DFT results

[PBEsol] barium calcium tungsten oxide (Ba2CaWO6) (C2/m, #12), (010) surface plane, 8.8 Å slab: surface energy γ = 1.03 J/m^2
[PET-OMat-S (machine-learned potential)] Nb3N (Pnma, #62), (001) surface plane, 8.1 Å slab: surface energy γ = 2.23 J/m^2
[r2SCAN] AlAg2 (P4/nmm, #129), (100) surface plane, 4.3 Å slab: surface energy γ = 1.06 J/m^2
[LDA] BiMnCa2O6 (C2/m, #12), (010) surface plane, 11.1 Å slab (remark: not the ground state; doubtful: it includes the strain energy of another functional's geometry): surface energy γ = 0.84 J/m^2